ωB97M-V//ωB97X-D3(BJ) predicts that the gas-phase dissociation Si(iBu)F3⁻ → Si(iBu)F2 + F⁻ (remark: not checked against measurements; the ion is at best metastable; a dipole-bound anion wouldn't show in this basis) has a ΔE of dissociation at 0 K of 2.87 eV.
r2SCAN-D4//PBE0-D3(BJ) predicts that the gas-phase reaction [La(SiH3)3]2 → 2 La(SiH3)3 (remark: not checked against measurements; a species has a lower, rearranged form) has a dissociation enthalpy ΔH at 298 K of 359.3 kJ mol⁻¹.
HSE gives an O vacancy near the interface of Hf0.5Zr0.5O2/SiO2 on Si(001) (1.7 Å into the amorphous Hf0.5Zr0.5O2 from interface 2, the first interface of SiO2 with Hf0.5Zr0.5O2, total charge +1, reaction: H in the O vacancy → the vacancy + H on a nearby anion) (remark: one path at one site in one model; not checked against measurements) an Ea,fwd of 2.01 eV, a reverse activation energy of 0.29 eV and an energy change of the reaction (products minus reactants) of 1.72 eV.
PBE0-D3(BJ)//ωB97X-D3(BJ) gives the gas-phase dissociative ionization e⁻ + ZrF4(SMe2) → ZrF4 + Me2S⁺ + 2 e⁻ (remark: not checked against measurements) a thermochemical threshold at 0 K of 9.15 eV.
r2SCAN+rVV10 predicts that a full inhibitor layer of 2,2,6,6-tetramethyl-3,5-heptanedione (enol) (bound by Hthd → C11H19O2* + ½ H2) on clean Mo(110) surface (1.54 nm² supercell, coverage of 1.3 molecules/nm²) has a mean surface-adsorbate C-Mo bond length of 2.33 Å, a mean surface-adsorbate O-Mo bond length of 2.19 Å, a mean qB of the largest adsorbed fragment of each molecule of -1.92 e and a change in the cell's dipole moment from the uninhibited surface (positive if its positive end points outward) of 1.17 e Å.
DFT-LDA predicts that wurtzite GaN doped with 16.7% Sc on the cation sites ((0001) epitaxial film, +2% biaxial strain, alloy modeled by one Ga40Sc8N48 SQS, polarization reversal of 48 formula units along the lowest path found without constraints) (remark: not checked against measurements) has a polarization reversal barrier of 90.8 meV per formula unit.
PBE0-D3(BJ) on r2SCAN+rVV10 geometries predicts that the reaction Ti-O + H2O → Ti-OH + H-O of one molecule with one Ti-O bond in amorphous TiSi2O6 (at one 1.79 Å bond picked as typical, with the attacked Ti bonded to 4 O, and the leaving O to 1 Si and 1 Ti at an angle of 165° to the bond) (remark: barely checked against measurements; a learned potential made the glass; other bonds change too; probably about 0.2 eV too low, to judge by coupled cluster on molecules; the search is unsure in glasses with a metal; the attacked bond doesn't fully break) has an Ea (from the molecule's lowest state next to the bond) of 1.30 eV.
r²SCAN predicts that a Zn atom (bonded to 5 O; to 4 O without the defect; 2.46 Å from the defect) at interstitial H (charge -1; as a hydroxyl; nearest metals Ga at 2.4 Å, Zn at 2.5 Å, Zn at 2.5 Å, In at 2.5 Å and Zn at 2.6 Å) in amorphous In-Ga-Zn-O (In:Ga:Zn = 2:1:3) (remark: not checked against measurements; a learned potential made the glass; it may ionize in a larger cell; metals trap two of the electrons, and in HSE06 such forms are almost never as stable as charge +1; includes a lasting rearrangement of the glass; without the cell's charged background, about 0.2 eV higher per unit of positive charge; with the core hole its sign may differ) has an initial-state Zn 1s binding energy relative to the average for zinc in the defect-free film of -0.48 eV and an initial-state chemical shift of the Zn 1s XPS binding energy from the same atom's defect-free value of -0.23 eV.